r2SCAN predicts that Zr5SiSb3 (P63/mcm) has a Si-site V_zz of 4.04 ×10²¹ V/m², an EFG asymmetry parameter η at the Si site of 0.00, a Sb-site V_zz of 7.70 ×10²¹ V/m², an EFG asymmetry parameter η at the Sb site of 1, an abs(C_Q) for Sb of 101 MHz and a highest nuclear quadrupole resonance frequency of antimony of 26.8 MHz.

r²SCAN+U gives orthorhombic Hg₂Co₂O₂(SO₄)₂·H₂O (Pbcm) a largest local spin moment inside an integration sphere of 2.62 μB and an energy change from the most favourable altermagnetic order to the most favourable competing order of -0.6 meV per magnetic atom.

r2SCAN predicts that tetragonal Pd₅Cu₂In (I4/mmm) has an elastic stiffness constant C11 of 213 GPa, an elastic stiffness constant C12 of 118 GPa, an elastic stiffness constant C13 of 160 GPa, an elastic stiffness constant C33 of 186 GPa, an elastic stiffness constant C44 of 91.7 GPa and an elastic stiffness constant C66 of 57.5 GPa.

r²SCAN+U gives Fe2ZrO5 (Cmcm) a ΔH_f of -2.43 eV atom⁻¹.

r2SCAN predicts that trigonal YMg₂MnH₈ (P3̄m1) has a basal-plane hole effective mass of 4.3 m_e and an effective mass of holes in the c direction of 1.7 m_e.

r2SCAN predicts that tetragonal HfRh₅Zn₂ (I4/mmm) has a free-carrier plasma frequency of 4.04 eV, an rms Fermi velocity ⟨v_F²⟩^(1/2) of 4.48 ×10⁵ m/s, a λ × ρ_0 of 14.4 ×10⁻¹⁶ Ω m², a plasma frequency along the direction where it is lowest of 3.57 eV, a maximum plasma frequency of 4.26 eV and a ρ_0λ along the best axis of 13.6 ×10⁻¹⁶ Ω m².

r2SCAN predicts that tetragonal Ra₂Mn₂OSe₂F₂ (I4/mmm) has an energy above the convex hull of 1 meV atom⁻¹, an E_coh per atom of 4.62 eV atom⁻¹, a theoretical density of 6.81 g/cm^3 and a SOC-corrected formation energy of -2.501 eV atom⁻¹.

r2SCAN gives tetragonal Sc₂NiAl (P4/mmm) a Sc-site V_zz of 0.85 ×10²¹ V/m², an EFG asymmetry parameter η at the Sc site of 0.00, an abs(C_Q) for Sc of 4.54 MHz, a highest nuclear quadrupole resonance frequency of scandium of 0.972 MHz, a Ni-site V_zz of -0.11 ×10²¹ V/m² and an EFG asymmetry parameter η at the Ni site of 0.00.